transition-state theory on rev-vdW-DF2//r2SCAN+rVV10 run on amorphous SiO2 with 4.1 OH/nm², reaction O-[C3H9Si]* + RuCp2 → O-Ru(C5H5)* + [C3H9Si]C5H5 (RuCp2 = bis(cyclopentadienyl)ruthenium) at a full inhibitor layer of (dimethylamino)trimethylsilane (bound by SiMe3(NMe2) + H* → SiC3H9* + C2H7N; 2.8 per nm²), less one molecule per cell,, 1.45 nm² cell, gas at 10 Pa (remark: not checked against measurements; a higher saddle may lie on the way; an unconfirmed saddle; one patch of a glass that a learned potential made; the slab has a lower form; with estimated vibrations) finished: log10 of the rate constant of the reaction from the adsorbed state in s⁻¹ (250 °C) = -25.9
transition-state theory on optB88-vdW//r2SCAN+rVV10 run on pristine W(110), reaction Hf(OtBu)4 → Hf(OtBu)3* + OtBu* (Hf(OtBu)4 = tetrakis(tert-butoxo)hafnium) at a full inhibitor layer of butanal (bound by butanal → C4H7O* + ½ H2; 4.0 per nm²), less one molecule per cell,, 1.48 nm² cell, gas at 10 Pa (remark: not checked against measurements; from a constrained structure, not a true saddle; with estimated vibrations) finished: log10 of the rate constant of the reaction from the adsorbed state in s⁻¹ (250 °C) = -20.1
transition-state theory on optB88-vdW//r2SCAN+rVV10 run on pristine Ru(0001), reaction Ru(chd)(CO)3 → C9H7O3Ru* + H* (by C-H scission; Ru(chd)(CO)3 = tricarbonyl(1,3-cyclohexadiene)ruthenium) at a full inhibitor layer of butylphosphonic acid (bound by BuPO3H2 → PC4H10O3* + ½ H2; 5.7 per nm²), 1.57 nm² cell, gas at 10 Pa (remark: not checked against measurements; a surface atom is drawn up, over an unknown barrier; from a constrained structure, not a true saddle; the reference layer relaxed to a lower form; with estimated vibrations) finished: log10 of the rate constant of the reaction from the adsorbed state in s⁻¹ (250 °C) = -51.9
transition-state theory on rev-vdW-DF2//r2SCAN+rVV10 run on clean TiN(100) surface, reaction Mo(NMe2)4 → C8H23MoN4* + H* (by C-H scission, on the surface's metal atoms; Mo(NMe2)4 = tetrakis(dimethylamido)molybdenum) at a full inhibitor layer of aniline (bound by aniline → C6H6N* + ½ H2; 4.5 per nm²), 1.78 nm² cell, gas at 10 Pa (remark: not checked against measurements; from a constrained structure, not a true saddle; its electronic state is in doubt; the inhibitors move aside, over an unknown barrier; with estimated vibrations) finished: log10 of the rate constant of the reaction from the adsorbed state in s⁻¹ (250 °C) = -34.3
transition-state theory on HSE06-D3(BJ)//r2SCAN+rVV10 run on amorphous Si3N4 with 4.3 NH2 and 4.3 NH per nm², carrying the product of N-H* + RuCp2 → N-Ru(C5H5)* + CpH, reaction Ru(C5H5)* + H2 → RuH* + CpH, 1.16 nm² cell, gas at 10 Pa (remark: not checked against measurements; from a constrained structure, not a true saddle; its edge-sharing tetrahedra may be unusually reactive; one patch of a glass that a learned potential made; the reference surface relaxed to a lower form; the slab has a lower form; the surface rearranged as it relaxed; with estimated vibrations) finished: log10 of the rate constant of the reaction from the adsorbed state in s⁻¹ (250 °C) = 5.1
transition-state theory on HSE06-D3(BJ)//r2SCAN+rVV10 run on amorphous TiO2 with 4.1 OH per nm², reaction O-[C3H9Si]* + HfCl4 → O-HfCl3* + [C3H9Si]Cl at a full inhibitor layer of (dimethylamino)trimethylsilane (bound by SiMe3(NMe2) + H* → SiC3H9* + C2H7N; 3.4 per nm²), less one molecule per cell,, 1.46 nm² cell, gas at 10 Pa (remark: not checked against measurements; one patch of a glass that a learned potential made; with estimated vibrations) finished: log10 of the rate constant of the reaction from the adsorbed state in s⁻¹ (250 °C) = -4.4
transition-state theory on optB88-vdW//r2SCAN+rVV10 run on Cu2O(100) with 5.6×10¹⁴ cm⁻² bridging OH (copper native oxide model), reaction Ru(acac)2(CO)2 → Ru(acac)(CO)2* + acac* (Ru(acac)2(CO)2 = bis(acetylacetonato)dicarbonylruthenium), 1.43 nm² cell, gas at 10 Pa (remark: r2SCAN+rVV10 missed its lab check on sticking probabilities; a lower path may exist; with estimated vibrations) finished: log10 of the rate constant of the reaction from the adsorbed state in s⁻¹ (250 °C) = 1.0
transition-state theory on optB88-vdW//r2SCAN+rVV10 run on amorphous HfO2 with 6.7 OH/nm², reaction O-H* + Ru(EtCp)2 → O-Ru(EtCp)* + EtCpH (Ru(EtCp)2 = bis(ethylcyclopentadienyl)ruthenium) at a full inhibitor layer of butylphosphonic acid (bound by BuPO3H2 + OH* → PC4H10O3* + H2O; 3.3 per nm²), 1.19 nm² cell, gas at 10 Pa (remark: not checked against measurements; one patch of a glass that a learned potential made; with estimated vibrations) finished: log10 of the rate constant of the reaction from the adsorbed state in s⁻¹ (250 °C) = -20.4
transition-state theory on ωB97M-V//r2SCAN+rVV10 run on amorphous Al2O3 with 7.2 OH/nm², reaction O-H* + Hf(NMe2)4 → O-Hf(NMe2)3* + HNMe2 (Hf(NMe2)4 = tetrakis(dimethylamido)hafnium) at a full inhibitor layer of bis(dimethylamino)dimethylsilane (bound by SiMe2(NMe2)2 + H* → SiC4H12N* + C2H7N; 1.8 per nm²), less one molecule per cell,, 1.11 nm² cell, gas at 10 Pa (remark: not checked against measurements; crowded by its periodic images; one patch of a glass that a learned potential made; the slab has a lower form; with estimated vibrations) finished: log10 of the rate constant of the reaction from the adsorbed state in s⁻¹ (250 °C) = 13.0
transition-state theory on rev-vdW-DF2//r2SCAN+rVV10 run on Si0.5Ge0.5(100)-(2×1):H (1 H per dimer atom), reaction Ge-H* + SiHCl3 → Ge-SiHCl2* + HCl, 1.22 nm² cell, gas at 10 Pa (remark: this method missed its lab check on sticking probabilities; an upper limit; one random arrangement of the alloy; other bonds change too; with estimated vibrations) finished: log10 of the rate constant of the reaction from the adsorbed state in s⁻¹ (250 °C) = -2.6
transition-state theory on rev-vdW-DF2//r2SCAN+rVV10 run on pristine Cu(111), reaction [C6H6N]* + Hf(OiPr)4 → OiPr* + [C6H6N]Hf(OiPr)3 (Hf(OiPr)4 = tetraisopropoxohafnium) at a full inhibitor layer of aniline (bound by aniline → C6H6N* + ½ H2; 5.4 per nm²), less one molecule per cell,, 1.48 nm² cell, gas at 10 Pa (remark: not checked against measurements; a surface atom is drawn up, over an unknown barrier; an inhibitor lifts off the surface, over an unknown barrier; from a constrained structure, not a true saddle; with estimated vibrations) finished: log10 of the rate constant of the reaction from the adsorbed state in s⁻¹ (250 °C) = -14.7
transition-state theory on rev-vdW-DF2//r2SCAN+rVV10 run on amorphous Si2N2O with 1.7 NH2, 3.4 OH and 3.4 NH per nm², reaction O-H* + MoOCl4 → O-MoCl4(OH)*, 1.18 nm² cell, gas at 10 Pa (remark: this method missed its lab check on sticking probabilities; a higher saddle may lie on the way; its edge-sharing tetrahedra may be unusually reactive; one patch of a glass that a learned potential made; the slab has a lower form; with estimated vibrations) finished: log10 of the rate constant of the reaction from the adsorbed state in s⁻¹ (250 °C) = 6.4